r2SCAN meta-GGA predicts that B on Ga's site next to interstitial H in wurtzite GaN (space group P63mc) (charge +1, Cs symmetry, local vibrational mode: the 2nd highest of 13) has a harmonic frequency shift on replacing the defect's hydrogen with deuterium of -8.9 cm-1, a harmonic isotopic frequency ratio ω_H/ω_D (D substituted for the H atom of the defect) of 1.010 and a ¹¹B→¹⁰B isotope shift of the harmonic frequency for the defect's B atom of 29.3 cm-1.